Computed values

* CsTl3I4 (Cmmm, no. 65): G₀W₀@r²SCAN (with r²SCAN's spin-orbit coupling added) calculated least direct gap by G0W0 with spin-orbit coupling 3.50 eV, calculated excess of the least direct gap over the band gap by G0W0 with spin-orbit coupling 0.02 eV
* SbSI (P3m1): G₀W₀@r²SCAN (with r²SCAN's spin-orbit coupling added) calculated least direct gap by G0W0 with spin-orbit coupling 1.81 eV, calculated excess of the least direct gap over the band gap by G0W0 with spin-orbit coupling 0.19 eV
* NaCaYF6 (P3, no. 143): G₀W₀@r²SCAN (with r²SCAN's spin-orbit coupling added) calculated least direct gap by G0W0 with spin-orbit coupling 12.13 eV, calculated excess of the least direct gap over the band gap by G0W0 with spin-orbit coupling 0.00 eV
* BaNH (Pnma, no. 62): G₀W₀@r²SCAN (with r²SCAN's spin-orbit coupling added) calculated least direct gap by G0W0 with spin-orbit coupling 2.93 eV, calculated excess of the least direct gap over the band gap by G0W0 with spin-orbit coupling 0.00 eV
* LiAs (P21/c): G₀W₀@r²SCAN (with r²SCAN's spin-orbit coupling added) calculated least direct gap by G0W0 with spin-orbit coupling 1.43 eV, calculated excess of the least direct gap over the band gap by G0W0 with spin-orbit coupling 0.24 eV
* Li6BAs3 (R-3c, no. 167): G₀W₀@r²SCAN (with r²SCAN's spin-orbit coupling added) calculated least direct gap by G0W0 with spin-orbit coupling 1.70 eV, calculated excess of the least direct gap over the band gap by G0W0 with spin-orbit coupling 0.17 eV
* BaBi2S4 (Pnma, no. 62): G₀W₀@r²SCAN (with r²SCAN's spin-orbit coupling added) calculated least direct gap by G0W0 with spin-orbit coupling 1.55 eV, calculated excess of the least direct gap over the band gap by G0W0 with spin-orbit coupling 0.14 eV
* RbIrPbH6 (F-43m, no. 216): G₀W₀@r²SCAN (with r²SCAN's spin-orbit coupling added) calculated least direct gap by G0W0 with spin-orbit coupling 3.28 eV, calculated excess of the least direct gap over the band gap by G0W0 with spin-orbit coupling 0.27 eV
* Cs2BiH (Pnma): G₀W₀@r²SCAN (with r²SCAN's spin-orbit coupling added) calculated least direct gap by G0W0 with spin-orbit coupling 1.78 eV, calculated excess of the least direct gap over the band gap by G0W0 with spin-orbit coupling 0.00 eV
* NaLi2PH2 (Pmc21, no. 26): G₀W₀@r²SCAN (without spin-orbit coupling, for such light atoms) calculated least direct gap by G0W0 with spin-orbit coupling 4.27 eV, calculated excess of the least direct gap over the band gap by G0W0 with spin-orbit coupling 0.21 eV
* Cd2ZnTeO6 (R3, no. 146): G₀W₀@r²SCAN (with r²SCAN's spin-orbit coupling added) calculated least direct gap by G0W0 with spin-orbit coupling 2.94 eV, calculated excess of the least direct gap over the band gap by G0W0 with spin-orbit coupling 0.05 eV
* Hg3As4O12 (P-31m, no. 162): G₀W₀@r²SCAN (with r²SCAN's spin-orbit coupling added) calculated least direct gap by G0W0 with spin-orbit coupling 3.68 eV, calculated excess of the least direct gap over the band gap by G0W0 with spin-orbit coupling 0.54 eV